Computed values

ZnSe (F-43m), Shockley partial of 30° character, Burgers vector 1/6⟨112⟩, line along ⟨110⟩, glide plane (111), core structure: glide set, unreconstructed, dipole array with cores 19 Å apart by r2SCAN meta-GGA (remark: not checked against measurements) → shortest Zn–Se bond in the Zn dislocation core 2.36 Å, length of the most extended zinc–selenium bond at the zinc core 2.52 Å